Calculations on AuGeP2 (space group I-42d) with r2SCAN yield a ΔE$_{f}$ of -0.01 eV/atom.

With r2SCAN, we obtain for RuRh4Ti5 (space group P4/mmm) a ΔE$_{f}$ of -0.79 eV/atom.

With MS-B86bl, we obtain for Cd$_{2}$MgO$_{3}$ (space group P3m1, #156) a ΔE$_{f}$ of -1.38 eV/atom.

Calculations on LaLiS$_{2}$ (space group P-3m1, #164) with HSE06 yield a ΔE$_{f}$ of -1.91 eV/atom.

Calculations on BaCaOS (space group P63mc) with PBEsol yield a ΔE$_{f}$ of -2.40 eV/atom.

With MACE-MPA-0 (machine-learned potential), we obtain for AgYNa$_{2}$Br$_{6}$ (space group R3, #146) a ΔE$_{f}$ of -1.61 eV/atom.

With PBEsol, we obtain for BiNa$_{3}$S$_{4}$ (space group I-42m, #121) a ΔE$_{f}$ of -0.61 eV/atom.

With MACE-MPA-0+D3(BJ) (machine-learned potential), we obtain for Rb2K2Sr3CaAs4 (space group Fmm2) a ΔE$_{f}$ of -0.81 eV/atom.

With AM05, we obtain for LaAsTe (space group P4/nmm, #129) a ΔE$_{f}$ of -1.23 eV/atom.

With r2SCAN, we obtain for Nb$_{5}$As$_{2}$P$_{3}$ (space group P-6m2, #187) a ΔE$_{f}$ of -0.98 eV/atom.

Calculations on SrNiLiGa (space group R3m) with PBEsol yield a ΔE$_{f}$ of -0.26 eV/atom.

With optPBE-vdW, we obtain for In4N2PAs (space group Cm) a ΔE$_{f}$ of 0.10 eV/atom.

With WC, we obtain for CdZn6Te7 (space group R3m) (remark: doubtful: it includes the strain energy of another functional's geometry) a ΔE$_{f}$ of -0.25 eV/atom.

With SOGGA11, we obtain for Zr3S4Se2 (space group P3m1) (remark: doubtful: it includes the strain energy of another functional's geometry) a ΔE$_{f}$ of -1.49 eV/atom.

With PBEsol+D3(BJ), we obtain for BaSrMgAs2 (space group Cm) (remark: doubtful: it includes the strain energy of another functional's geometry) a ΔE$_{f}$ of -1.06 eV/atom.

With PBEsol, we obtain for PtRh$_{2}$LaB (space group P4/mmm, #123) a ΔE$_{f}$ of -0.74 eV/atom.

With r²SCAN+rVV10, we obtain for Al$_{2}$In$_{2}$P$_{3}$As (space group P3m1, #156) a ΔE$_{f}$ of -0.49 eV/atom.

Calculations on Hf$_{2}$Se$_{4}$BrCl$_{3}$ (space group P1, #1) with rVV10 yield a ΔE$_{f}$ of -1.32 eV/atom.

With AM05, we obtain for V8Pd (space group I4/mmm) (remark: doubtful: it includes the strain energy of another functional's geometry) a ΔE$_{f}$ of -0.10 eV/atom.

With PBEsol, we obtain for Rh$_{3}$NbTi$_{2}$ (space group P4/mmm, #123) a ΔE$_{f}$ of -0.65 eV/atom.

Calculations on PbTa$_{3}$ (space group P4/mmm, #123) with PBEsol yield a ΔE$_{f}$ of 0.19 eV/atom.

With PET-OMAD-S (machine-learned potential), we obtain for Al$_{4}$CuRu (space group P3m1, #156) a ΔE$_{f}$ of 0.00 eV/atom.

With r²SCAN+SOC, we obtain for ZnAu$_{3}$Y$_{4}$ (space group P4/mmm, #123) a ΔE$_{f}$ of -0.83 eV/atom.

With LDA, we obtain for Al$_{2}$GaInP$_{2}$Sb$_{2}$ (space group P2, #3) a ΔE$_{f}$ of -0.25 eV/atom.